* free pair of neutral manganese and cadmium atoms, lowest electronic state found, positive when Cd carries the partial positive charge: scalar-relativistic r2SCAN dipole moment (2.2 Å apart) -0.72 D, dipole moment (2.4 Å apart) 0.83 D, dipole moment (2.6 Å apart) 0.64 D, dipole moment (2.8 Å apart) 0.37 D, dipole moment (3 Å apart) 0.14 D
* monoclinic HfO<sub>2</sub> (space group P2<sub>1</sub>/c), Nb–vacancy complex (Nb<sub>Hf</sub>–Va<sub>O</sub>), O site with Hf coordination number 4 and average bond distance 2.20 Å, supercell moment 1 μB for charge -2, 2 μB for charge -3, metastable atomic arrangement for charge -3: r2SCAN (remark: one charge would lose its carrier to a band; from an extrapolated curve; such barriers missed their lab check, and real ones can be far lower) Marcus capture barrier (electron capture at charge -2) 0.32 eV
* AbC AcB-stacked antiparallel bilayer PtSe<sub>2</sub>, in-plane lattice strained +4% along both axes, site letters run upward, cations lowercase and anions uppercase: LDA (remark: not checked against measurements) interlayer spacing between the facing atomic planes 2.539 Å, electrostatic potential step (vacuum above minus below) 95.5 mV, interlayer shear mode of rigid layers 19.8 cm-1, interlayer breathing mode of rigid layers 35.4 cm-1, mean electrostatic potential at the upper layer's atoms minus the lower's 80.0 mV
* one Pt atom on a free-standing 1H-MoS<sub>2</sub> sheet with an isolated Mo vacancy: RPBE on r2SCAN+rVV10 geometries (remark: the same calculation in r2SCAN+rVV10 missed its lab check) binding energy (at its deepest site, against the free atom, positive if bound) 6.91 eV, energy relative to the free atom (at the transition state for passing through) -6.33 eV, energy relative to an adatom on the pristine sheet (at its deepest site) -4.78 eV, energy relative to an adatom on the pristine sheet (at the transition state for passing through) -4.19 eV
* the reaction Ti(CH3CH(CH2)CH3)(N(CH3)2)2Cl* → Ti(CH3C(CH2)CH3)(N(CH3)2)2Cl* + H* on Al-terminated γ-TiAl(110): rev-vdW-DF2 (remark: further bonds break past the saddle) C-H distance in the transition state (breaking bond) 1.84 Å, magnitude of the transition state's imaginary frequency (rigid slab) 762 cm-1, net Bader charge on the adsorbate in the transition state -2.30 e, zero-point correction to the forward barrier -0.23 eV
* Si, Ti interstitial (Ti<sub>i</sub>), charge +1, spin 3/2, about Td symmetry, nucleus: Si with 4 Si at 2.36 Å, 8.06 Å from the atom with the most spin, mean of 24 alike: DD-PBE0 on HSE06 geometries net spin on the atom (in its Voronoi cell) 0.003 electrons
* clean Pt(111), one impact of a neutral 14.3 eV Xe atom, incident axis tilted 45° from the surface normal, two top-layer Pt atoms 1.17 and 1.94 Å off axis, slab T = 0 K, depth from the top host atom (+ below, − above): r2SCAN molecular dynamics (remark: one trajectory, not a mean) gain in potential energy (at 84.3 fs) 5.95 eV, gain in potential energy (at 92.6 fs) 4.89 eV, gain in potential energy (at 134.2 fs) 3.90 eV, gain in potential energy (at 173.5 fs) 4.08 eV, gain in potential energy (at 232 fs) 4.22 eV, gain in potential energy (at 271.1 fs) 3.58 eV
* hydroxylated α-Al<sub>2</sub>O<sub>3</sub> (0001) facet with bridge-bonded OH at a surface concentration of 15.3/nm², surface O atom (bonded to H and 2 Al, and to Zr of the adsorbate; level with the adsorbate-free surface's top heavy atom) beside the adsorbed product of the step O-H* + O-ZrCl3* → (O)2ZrCl2* + HCl (earlier: ZrCl4 binds at O-H and loses Cl as HCl), adsorbed at an areal density of 0.73/nm²: PBEsol ΔSCF on r2SCAN+rVV10 geometries (remark: its lab check passed, but had no case like this; the product may have lower forms) core-level O 1s binding energy (from the vacuum level of the adsorbate-free surface, calibrated to one measured line) 535.76 eV, core-level O 1s binding-energy shift (relative to the substrate's own line) 1.42 eV